Computed values

## NaO2Cl [C2/c], (010)-oriented surface, 12.9 Å film
r²SCAN+rVV10 results
electron affinity (EA): 1.61 eV

## CrPO5, N substituting for P in a sheet, 1 in 4
HSE06 results
electron affinity (EA): 5.29 eV

## ZrF4, neutral zirconium vacancy in a sheet, 40-atom cell
PBEsol results
electron affinity (EA): 9.42 eV

## CdO [Pm-3n], (111)-oriented surface, 3.6 Å film
BLYP results
electron affinity (EA): 3.94 eV

## HfTeSe4 [P2/m], atomically thin sheet, 3 layers
LAK results
electron affinity (EA): 4.50 eV

## Cd4HgS4Te [Imm2], (100) surface, 4.2 Å film
r2SCAN results
electron affinity (EA): 3.96 eV

## RbAuS2 [P4/mbm], (101)-oriented surface, 14.5 Å film
mTASK results
electron affinity (EA): 2.70 eV

## Cu2SiS3, (010) thin film, about 11 Å thick (on the ordered crystal's own axes), with O for the outermost S
r2SCAN results
electron affinity (EA): 3.84 eV

## K2NaScF6, (100) film, about 12 Å thick, with Cl for the outermost F
HISS results
electron affinity (EA): 2.50 eV

## ZnP2 [Pna21], (100)-oriented surface, 4.6 Å film
PBEsol results
electron affinity (EA): 3.59 eV

## TeP2O6F2 [P-3], atomically thin sheet, 1 layer
HSE06+D3 results
electron affinity (EA): 2.86 eV

## Mg2ZrO4 [C2/m], (010)-oriented surface, 8.3 Å film
HISS+SOC results
electron affinity (EA): 1.81 eV